First-principles data

MoMn (space group Cmmm), (010) surface, 4.2 Å film by DFT-PBEsol -> density of states within about 0.2 eV of the Fermi level 1.422 states/eV per atom, spin polarisation near the Fermi level 3.71 %, largest spin moment on one atom 1.244 μB
YTe$_3$ (yttrium tritelluride) (space group Cmcm) by PBE+D3(BJ) -> density of states within about 0.2 eV of the Fermi level 0.236 states/eV per atom
HfCoNiSi$_2$ (100) surface (space group I$\bar{4}$m2), 7.5 Å film by DFT-r2SCAN -> density of states within about 0.2 eV of the Fermi level 0.655 states/eV per atom
YGa2, (11-20) film, about 13 Å thick, with Li for the outermost Ga by WC -> density of states within about 0.2 eV of the Fermi level 0.800 states/eV per atom